- (112̄0) rhombohedral LaCa₂N₂ surface (R3̄m), 5.5 Å thick film: PET-OMAD-S (machine-learned potential) surface energy σ 0.87 J/m^2
- orthorhombic Ga₉Cu₂Sc₃ (Immm): optB88-vdW DOS near E_F (about ±0.4 eV) 0.358 states/eV per atom
- monoclinic Ni₂HfSi₃ (C2/m), neutral carbon interstitial defect, 48-atom supercell, elemental reference states: vdW-DF3-opt2 (remark: doubtful: it includes the strain energy of another functional's geometry) E_form 2.13 eV
- tetragonal CuNi₁₄Cr (P4/mmm), neutral vacancy on the nickel sublattice (site 5 of 5), 32 atoms/cell: HSE06 (remark: doubtful: the cells may be in different spin or electronic states, so their differences needn't come from the stated change) M_tot per cell 30.55 μB, maximum local spin moment 3.378 μB